Computed values

hexagonal Ca₂SrCl₆ [P6̄2m, hexagonal] / HSE06 / formation energy per atom: -2.52 eV per atom
trigonal Mo₃Rh₂Pt [P3m1, trigonal] / PBEsol / formation energy per atom: -0.03 eV per atom
BaPtZn3 [I4mm] / r2SCAN+SOC / formation energy per atom: -0.44 eV per atom
hexagonal Zr₃RhPd₂Al₃ [P6̄2m, hexagonal] / HSE06 (remark: doubtful: it includes the strain energy of another functional's geometry) / formation energy per atom: -0.94 eV per atom
hexagonal Zr₃CN₂ [P6̄2m, hexagonal] / TM / formation energy per atom: -1.09 eV per atom
monoclinic LuNbO₄ [C2/m, monoclinic] / PBEsol / formation energy per atom: -3.13 eV per atom
RbLiHgF6 [P312] / r2SCAN+SOC / formation energy per atom: -1.93 eV per atom
orthorhombic Ba₃CaTe₄ [Cmmm, orthorhombic] / LDA / formation energy per atom: -1.74 eV per atom
TiPdSn [P63/mmc] / LAK / formation energy per atom: -0.37 eV per atom
hexagonal Cu₅Si [P6̄2m, hexagonal] / r2SCAN+D3(BJ) (remark: doubtful: it includes the strain energy of another functional's geometry) / formation energy per atom: -0.06 eV per atom
tetragonal Mg₂CdZnTe₄ [P4̄m2, tetragonal] / WC / formation energy per atom: -0.55 eV per atom
hexagonal YPt₆B₂ [P6/mmm, hexagonal] / optB86b-vdW / formation energy per atom: -0.65 eV per atom
rhombohedral BeHg₃S₂Te₂ [R3m, rhombohedral] / r2SCAN / formation energy per atom: -0.28 eV per atom
MgTl2SiSe4 [I-42m] / r2SCAN / formation energy per atom: -0.79 eV per atom
cubic Ce₃InN [Pm3̄m, cubic] / PBEsol / formation energy per atom: -0.81 eV per atom
monoclinic LuScIn₄S₈ [C2/m, monoclinic] / LDA (remark: doubtful: it includes the strain energy of another functional's geometry) / formation energy per atom: -1.10 eV per atom
orthorhombic Mg₃S₂Se [Immm, orthorhombic] / HSE06 (remark: doubtful: it includes the strain energy of another functional's geometry) / formation energy per atom: -1.50 eV per atom
cubic IrCu₂Al [F4̄3m, cubic] / PBEsol / formation energy per atom: -0.31 eV per atom
tetragonal Li₂TlAsO₄ [I4̄2m, tetragonal] / HSE06 / formation energy per atom: -1.58 eV per atom
monoclinic Cu₂GaBTe₂Se₂ [C2, monoclinic] / HSE06 / formation energy per atom: -0.28 eV per atom
tetragonal Pb₂Hg₂ZnS₅ [I4̄m2, tetragonal] / PBEsol / formation energy per atom: -0.33 eV per atom
SnPb3Se2Te2 [Fmm2] / r2SCAN / formation energy per atom: -0.50 eV per atom
rhombohedral Sn₂Se₃ [R3̄m, rhombohedral] / LDA / formation energy per atom: -0.36 eV per atom
CoBiTe [Pmn21] / BEEF-vdW / formation energy per atom: -0.05 eV per atom
cubic MgPtSn [F4̄3m, cubic] / PET-OMAD-S (machine-learned potential) / formation energy per atom: -0.67 eV per atom
tetragonal Ga₄SiGeSe₂ [I4̄, tetragonal] / GAM (remark: doubtful: it includes the strain energy of another functional's geometry) / formation energy per atom: -0.20 eV per atom
tetragonal Zr₄TiCu [P4/mmm, tetragonal] / r2SCAN+SOC / formation energy per atom: -0.01 eV per atom
tetragonal Ni₆Ga₄MgAl [I4/mmm, tetragonal] / MACE-MPA-0 (machine-learned potential) / formation energy per atom: -0.40 eV per atom
triclinic RbLi₂BiBr₃Cl₃ [P1, triclinic] / LDA (remark: doubtful: it includes the strain energy of another functional's geometry) / formation energy per atom: -1.61 eV per atom
monoclinic CdZn₃Se₂Te₂ [Pm, monoclinic] / WC (remark: doubtful: it includes the strain energy of another functional's geometry) / formation energy per atom: -0.48 eV per atom
tetragonal CdTaN₂ [I4₁/amd, tetragonal] / PET-MAD-S 1.6 (machine-learned potential) / formation energy per atom: -0.32 eV per atom
tetragonal Sc₂CuO₄ [P4/ncc, tetragonal] / PBEsol (remark: not the ground state) / formation energy per atom: -2.67 eV per atom